Calculations on Nb2Ir2GaBi [I-42d] with MACE-MPA-0 (machine-learned potential) yield a ΔH_f of -0.26 eV/atom. Calculations on Ni3Ga [Fm-3m] with OFR2 yield a ΔH_f of -0.25 eV/atom. Calculations on PbBi2HfO6 [R3] with DFT-HSE06 yield a ΔH_f of -1.82 eV/atom. With DFT-PBEsol, we obtain for Rb2LiCrI6 [P-3m1] a ΔH_f of -1.18 eV/atom. With PET-OMAD-S (machine-learned potential), we obtain for Sn2Te [Cmcm] (remark: doubtful: it includes the strain energy of another functional's geometry) a ΔH_f of -0.02 eV/atom. Calculations on LuPt2Al [Fm-3m] with r²SCAN+SOC yield a ΔH_f of -1.10 eV/atom. Calculations on SrCuSe2 [P4/mmm] with MS-B86bl yield a ΔH_f of -0.95 eV/atom. With SevenNet-l3i5 (machine-learned potential), we obtain for NiAg5 [Cmmm] a ΔH_f of 0.13 eV/atom. Calculations on Cs2Ca2PAs [P4mm] with DFT-PBEsol yield a ΔH_f of -0.85 eV/atom. Calculations on Mg2KAlTe4 [I-42m] with DFT-PBEsol (remark: doubtful: it relaxed to a cell whose proportions differ from the given one's by over 8%) yield a ΔH_f of -0.72 eV/atom. With DFT-PBEsol, we obtain for RbVN2 [Fd-3m] a ΔH_f of -0.87 eV/atom. Calculations on Mg3TaO4 [Cmmm] with DFT-HSE06 (remark: doubtful: it includes the strain energy of another functional's geometry) yield a ΔH_f of -2.21 eV/atom.